{"compound": "Cr3 Sn1", "space_group": "No. 223", "method": "LDA", "density of states within about 0.4 eV of the Fermi level [states/eV per atom]": 0.977}
{"compound": "Ti3TaRu2", "space_group": "P4/mmm", "method": "r²SCAN", "lattice constant a [Å]": 3.073, "lattice constant c [Å]": 9.793, "density [g/cm³]": 9.456, "mean distance to the nearest neighbour [Å]": 2.683, "shortest distance between two atoms [Å]": 2.646}
{"compound": "Ag2 Mg1 Se4 Ti1(100)", "space_group": "No. 82", "system": "8.9 Å film", "method": "PBEsol", "mean distance to the nearest neighbour [Å]": 2.449, "distance between the film's outermost nuclei [Å]": 8.865, "shortest distance between two atoms [Å]": 2.297}
{"compound": "Ca2Ta2NiPd11", "space_group": "I4/mmm", "method": "N12", "volume [Å³ per atom]": 15.7}
{"compound": "Co1 Fe7(11-20)", "space_group": "No. 187", "system": "4.9 Å film", "method": "HSE06", "remark": "doubtful", "theoretical band gap [eV]": 0.00}
{"compound": "Au1 Ca4 Ir4 Ru3", "space_group": "No. 10", "method": "r²SCAN", "density of states within about 0.4 eV of the Fermi level [states/eV per atom]": 0.957, "shear modulus (Hill average) [GPa]": 48.38, "Young's modulus (Hill average) [GPa]": 131.6, "Poisson's ratio (Hill average)": 0.360, "longitudinal speed of sound in a polycrystal [km/s]": 4.493, "transverse speed of sound in a polycrystal [km/s]": 2.100}
{"compound": "Ga4 Pd1 Pt3 Y2", "space_group": "No. 115", "method": "PBEsol", "density of states within about 0.4 eV of the Fermi level [states/eV per atom]": 0.532}
{"compound": "Bi1 Ru1 Sc2(110)", "space_group": "No. 123", "system": "6.9 Å film", "method": "LDA", "work function [eV]": 4.11}
{"compound": "RhPd2Pt6", "space_group": "Immm", "method": "PBEsol", "volume [Å³ per atom]": 14.7}
{"compound": "BaPdIn", "space_group": "P213", "method": "r²SCAN", "density of states within about 0.4 eV of the Fermi level [states/eV per atom]": 0.619}
{"compound": "Ni2 Y1 Zn4(001)", "space_group": "No. 136", "system": "4.0 Å film", "method": "r²SCAN", "mean distance to the nearest neighbour [Å]": 2.488, "distance between the film's outermost nuclei [Å]": 2.114, "shortest distance between two atoms [Å]": 2.443}
{"compound": "L12 NbRu3", "space_group": "Pm-3m", "method": "LDA", "density of states within about 0.4 eV of the Fermi level [states/eV per atom]": 1.123}
{"compound": "Ga4 In2 P3 Sb3", "space_group": "No. 156", "system": "neutral vacant indium site (VIn) (next to 3 P and 1 Sb), 48-atom cell", "method": "PBEsol", "remark": "doubtful: the moment doesn't fit the electron count, so bands are partly filled on this k-mesh", "theoretical gap between filled and empty levels [eV]": 0.000}
{"compound": "Ir1 O6 Sr4", "space_group": "No. 167", "method": "PBEsol+SOC", "net moment [μB per atom]": 0.06}
{"compound": "Pt1 Ru1", "space_group": "No. 166", "method": "PBEsol", "density of states within about 0.4 eV of the Fermi level [states/eV per atom]": 1.289}
{"compound": "Ru4 V3 Zn1(11-20)", "space_group": "No. 166", "system": "10.5 Å film", "method": "PBEsol", "work function [eV]": 4.91}